1. ZrHf₂Se₃S₃ in Cm, no. 8: MN12-SX hole effective mass m_h* harmonically averaged over directions 0.668 mₑ
2. La4Pt3Pb in Pmm2: PBEsol volume per atom 26.3 Å³/atom
3. AgPd5Al9 in R3: r2SCAN density of electronic states g(E) within roughly 0.4 eV on either side of the Fermi level 0.206 states/eV per atom, Ag₂Al₃–Pd₂Al₃ mixing energy (P-3m1 endmembers as reference) -18.92 meV atom⁻¹
4. Ti6ZnTe2 in P-62m, (10-10) surface, 12.2 Å film: HSE06 (remark: doubtful: it includes the strain energy of another functional's geometry) surface energy 1.47 J m-2